Simulation summary

According to r2SCAN, cadmium metaarsenate (No. 162) (remark: without LO-TO splitting) has a highest Γ-point phonon frequency of 753 cm-1.
According to r2SCAN, GaIrO6Y (No. 163) (remark: without LO-TO splitting) has a highest Γ-point phonon frequency of 744 cm-1.
At the r2SCAN+rVV10 level, C4H4CuN4O6 (No. 53) (remark: without LO-TO splitting) shows a highest Γ-point phonon frequency of 3217 cm-1.
At the r2SCAN+rVV10 level, TlGdSe2 (R-3m) (remark: without LO-TO splitting) shows a highest Γ-point phonon frequency of 163 cm-1.
At the r2SCAN+U level, MnO5Ti2 (No. 15) (remark: without LO-TO splitting) shows a highest Γ-point phonon frequency of 758 cm-1.
At the r2SCAN level, La4OSn2 (No. 139) (remark: has imaginary modes; without LO-TO splitting) shows a highest Γ-point phonon frequency of 353 cm-1.
At the r2SCAN level, AlC3Nb4 (No. 194) (remark: without LO-TO splitting) shows a highest Γ-point phonon frequency of 663 cm-1.
At the r2SCAN level, Bi2InO6Sc (No. 146) (remark: without LO-TO splitting) shows a highest Γ-point phonon frequency of 645 cm-1.
According to r2SCAN+rVV10, rhenium ditelluride (No. 2) (remark: without LO-TO splitting) has a highest Γ-point phonon frequency of 249 cm-1.
According to r2SCAN, B3Mn5 (No. 140) (remark: without LO-TO splitting) has a highest Γ-point phonon frequency of 747 cm-1.
According to r2SCAN+rVV10, Br2ClNY2 (No. 12) (remark: without LO-TO splitting) has a highest Γ-point phonon frequency of 597 cm-1.
According to r2SCAN+U, Sr2Ni(SeO3)2Cl2 (P21/c) (remark: without LO-TO splitting) has a highest Γ-point phonon frequency of 841 cm-1.
According to r2SCAN, CdK2O7P2 (No. 15) (remark: without LO-TO splitting) has a highest Γ-point phonon frequency of 1160 cm-1.
According to r2SCAN, CaF6Ge (No. 225) (remark: has imaginary modes; without LO-TO splitting) has a highest Γ-point phonon frequency of 674 cm-1.
According to r2SCAN+U, B2MnO6Si (No. 148) (remark: without LO-TO splitting) has a highest Γ-point phonon frequency of 1262 cm-1.
According to r2SCAN, olivine S4Tm2Zn (remark: without LO-TO splitting) has a highest Γ-point phonon frequency of 374 cm-1.